Simulation summary

According to HSE06, substitutional vanadium on the silicon site next to a carbon vacancy in 4H-SiC [P6_3mc] (4H polytype, charge -2, spin 1/2, on the hexagonal site of C and the quasi-cubic site of Si, about Cs symmetry, nucleus: C with 3 Si at 1.84 to 1.85 Å and 1 V at 2.12 Å, 2.12 Å from the atom with the most spin, mean of 2 alike) has a principal ¹³C hyperfine coupling constant of smallest magnitude of -9.89 MHz, a ¹³C hyperfine principal value A_2 (intermediate in magnitude) of -12.3 MHz, a largest-magnitude principal value of the ¹³C hyperfine tensor of -14.3 MHz and a core-polarization contribution to the ¹³C isotropic hyperfine coupling constant of 1.12 MHz.